Calculated properties

NiPO₃ [R3m]; PBEsol; density ρ: 4.021 g cm⁻³; average nearest-neighbour interatomic distance: 1.718 Å; lattice parameter a: 5.249 Å
V₂CdGeO₆ [R3]; PBE; density ρ: 5.200 g cm⁻³; average nearest-neighbour interatomic distance: 1.924 Å; lattice parameter a: 5.069 Å; unit-cell parameter c: 16.49 Å; average distance from the V site to its first coordination shell: 1.919 Å
NbTiO₄ [Cmmm]; PBE; density ρ: 4.997 g cm⁻³; average nearest-neighbour interatomic distance: 2.003 Å; lattice parameter a: 6.682 Å; lattice constant b: 6.824 Å; unit-cell parameter c: 2.984 Å; ⟨d⟩ from the Ti site to its 6 NNs: 1.996 Å
SnS₂ [Fd3̄m]; PBE+D3(BJ); density ρ: 4.372 g cm⁻³; average nearest-neighbour interatomic distance: 2.581 Å; lattice parameter a: 10.36 Å; minimum nearest-neighbour distance for Sn: 2.581 Å; vs experiment: SnS2 (berndtite, P-3m1): density 4.5 g/cm³ (synthetic)
MoVTaC₂ [R3m]; PBE; density ρ: 10.10 g cm⁻³; average nearest-neighbour interatomic distance: 2.118 Å; lattice parameter a: 3.056 Å; unit-cell parameter c: 21.46 Å; ⟨d⟩ from the Ta site to its 3 NNs: 2.151 Å
Ta2Nb3VN6 [P3m1], P3m1 order with 0% unlike pairs; r2SCAN; density ρ: 10.22 g cm⁻³; average nearest-neighbour interatomic distance: 2.198 Å; lattice parameter a: 2.921 Å; unit-cell parameter c: 34.11 Å
Ge₃C [Pmn2₁]; PBEsol; density ρ: 5.639 g cm⁻³; average nearest-neighbour interatomic distance: 2.022 Å; lattice parameter a: 3.563 Å; lattice constant b: 6.036 Å; unit-cell parameter c: 6.296 Å; average distance from the Ge site to its first coordination shell: 2.044 Å
MnFeSr₂O₆ [Fm3̄m]; PBEsol; density ρ: 5.791 g cm⁻³; average nearest-neighbour interatomic distance: 2.053 Å; lattice parameter a: 7.595 Å; ⟨d⟩ from the Mn site to its 6 NNs: 1.904 Å